When MgTi2Pt2 [#127] is calculated with DFT (r2SCAN), the wavelength at the reflectance minimum is 400 nm and the reflectivity at the dip wavelength is 41 %.
We ran DFT (r2SCAN) on CaNiH3 [Pm-3m] and found that its wavelength at the reflectance minimum is 610 nm and its reflectivity at the dip wavelength is 5 %.
When MgPdGa5 [#123] is calculated with DFT (r2SCAN), the wavelength at the reflectance minimum is 520 nm and the reflectivity at the dip wavelength is 70 %.
We ran DFT (r2SCAN) on SrPd2Ge [#62] and found that its wavelength at the reflectance minimum is 690 nm and its reflectivity at the dip wavelength is 44 %.
When ThAu2In [#225] is calculated with DFT (r2SCAN), the wavelength at the reflectance minimum is 480 nm and the reflectivity at the dip wavelength is 38 %.
We ran DFT (r2SCAN) on Co3Ge [#225] and found that its wavelength at the reflectance minimum is 460 nm and its reflectivity at the dip wavelength is 40 %.
When TlMnSeF2 [#123] is calculated with DFT (r2SCAN), the wavelength at the reflectance minimum is 680 nm and the reflectivity at the dip wavelength is 27 %.
We ran DFT (r2SCAN) on TaPt6Zn [#123] and found that its wavelength at the reflectance minimum is 620 nm and its reflectivity at the dip wavelength is 56 %.
When Co6AlSi [#123] is calculated with DFT (r2SCAN), the wavelength at the reflectance minimum is 410 nm and the reflectivity at the dip wavelength is 46 %.
When GdSb [#225] is calculated with r2SCAN+rVV10, the wavelength at the reflectance minimum is 500 nm and the reflectivity at the dip wavelength is 36 %.
We ran DFT (r2SCAN) on MgNiP [#189] and found that its wavelength at the reflectance minimum is 670 nm and its reflectivity at the dip wavelength is 30 %.
When SrAu2Al3 [C2/m] is calculated with DFT (r2SCAN), the wavelength at the reflectance minimum is 470 nm and the reflectivity at the dip wavelength is 45 %.
When Ti2MoMn [#123] is calculated with DFT (r2SCAN), the wavelength at the reflectance minimum is 470 nm and the reflectivity at the dip wavelength is 50 %.
When TaAgAl2 [#123] is calculated with DFT (r2SCAN), the wavelength at the reflectance minimum is 430 nm and the reflectivity at the dip wavelength is 49 %.
We ran DFT (r2SCAN) on Y2Ag7Al3 [#10] and found that its wavelength at the reflectance minimum is 420 nm and its reflectivity at the dip wavelength is 40 %.
When LaPtP [#109] is calculated with DFT (r2SCAN), the wavelength at the reflectance minimum is 630 nm and the reflectivity at the dip wavelength is 37 %.
We ran DFT (r2SCAN) on Sc2PtAg [#123] and found that its wavelength at the reflectance minimum is 460 nm and its reflectivity at the dip wavelength is 23 %.
We ran DFT (r2SCAN) on CaAuGa [#62] and found that its wavelength at the reflectance minimum is 620 nm and its reflectivity at the dip wavelength is 49 %.
When Sc3PdPt2 [#123] is calculated with DFT (r2SCAN), the wavelength at the reflectance minimum is 440 nm and the reflectivity at the dip wavelength is 15 %.
We ran DFT (r2SCAN) on ScTi2Co2 [#127] and found that its wavelength at the reflectance minimum is 650 nm and its reflectivity at the dip wavelength is 52 %.
When LaRh3B2 [#191] is calculated with DFT (r2SCAN), the wavelength at the reflectance minimum is 480 nm and the reflectivity at the dip wavelength is 42 %.
When Nb2RhPt6 [#12] is calculated with DFT (r2SCAN), the wavelength at the reflectance minimum is 550 nm and the reflectivity at the dip wavelength is 58 %.
We ran DFT (r2SCAN) on Ca3Ir4Si4 [#217] and found that its wavelength at the reflectance minimum is 420 nm and its reflectivity at the dip wavelength is 31 %.
We ran DFT (r2SCAN) on La2Ir4AuSb3 [P-4m2] and found that its wavelength at the reflectance minimum is 620 nm and its reflectivity at the dip wavelength is 46 %.